DFT results

Q: What does DFT (r2SCAN) give for Ag2SrBa4 (P21/m)?
A: The density of states at the Fermi level is 0.91 per eV per atom.

Q: What does DFT (r2SCAN) give for Rh3ZnC (Pm-3m)?
A: The density of states at the Fermi level is 0.69 per eV per atom.

Task: estimate the DFT (r2SCAN) result for Zn2Pt2MgSr (P-3m1).
Answer: density of states at the Fermi level 0.34 per eV per atom

Task: estimate the DFT (r2SCAN) result for IrNi3Sc2Si4 (P-4m2).
Answer: density of states at the Fermi level 0.37 per eV per atom

Q: What does DFT (r2SCAN) give for Au10Cu2Ca (Fmmm)?
A: The density of states at the Fermi level is 0.27 per eV per atom.

Task: estimate the r2SCAN+rVV10 result for HfMn2Tl3Se6 (C2/m).
Answer: density of states at the Fermi level 0.32 per eV per atom

Q: What does DFT (r2SCAN) give for HfCrZn11 (C2/m)?
A: The density of states at the Fermi level is 0.25 per eV per atom.

Q: What does DFT (r2SCAN) give for La2TaN3 (C2/c)?
A: The density of states at the Fermi level is 0.15 per eV per atom.

Task: estimate the DFT (r2SCAN) result for Co12Sc2P7 (P-6).
Answer: density of states at the Fermi level 0.35 per eV per atom

Task: estimate the DFT (r2SCAN) result for In3La8 (C2/m).
Answer: density of states at the Fermi level 1.00 per eV per atom

Task: estimate the r2SCAN+rVV10 result for TlCuMnTe2Se (P21/m).
Answer: density of states at the Fermi level 0.37 per eV per atom

Q: What does DFT (r2SCAN) give for Ga2Mo3NbC2 (P3m1)?
A: The density of states at the Fermi level is 0.57 per eV per atom.

Task: estimate the DFT (r2SCAN) result for Sn6AuTi10 (P-31m).
Answer: density of states at the Fermi level 0.55 per eV per atom

Task: estimate the DFT (r2SCAN) result for FeZr2 (C2/m).
Answer: density of states at the Fermi level 0.77 per eV per atom

Q: What does DFT (r2SCAN) give for Hf4NSe5 (C2/m)?
A: The density of states at the Fermi level is 0.27 per eV per atom.

Q: What does DFT (r2SCAN) give for Pd6Sr3Sb5 (Pmmn)?
A: The density of states at the Fermi level is 0.40 per eV per atom.

Q: What does DFT (r2SCAN) give for SnPdMgLi (F-43m)?
A: The density of states at the Fermi level is 0.26 per eV per atom.

Q: What does DFT (r2SCAN) give for ordered ScPt2In0.5Al0.5 (P-3m1)?
A: The density of states at the Fermi level is 0.59 per eV per atom.

Task: estimate the DFT (r2SCAN) result for CuNiY2C (P4/mmm).
Answer: density of states at the Fermi level 0.59 per eV per atom

Task: estimate the DFT (r2SCAN) result for Ag6AuSn (Pmm2).
Answer: density of states at the Fermi level 0.27 per eV per atom

Task: estimate the DFT (r2SCAN) result for ZnNi6V (P4/mmm).
Answer: density of states at the Fermi level 0.60 per eV per atom

Q: What does DFT (r2SCAN) give for Sn8IrCa4 (Pmm2)?
A: The density of states at the Fermi level is 0.51 per eV per atom.

Q: What does DFT (r2SCAN) give for CoMnAs2 (P-3m1)?
A: The density of states at the Fermi level is 0.32 per eV per atom.

Q: What does DFT (r2SCAN) give for YNiBN (P4/nmm)?
A: The density of states at the Fermi level is 0.33 per eV per atom.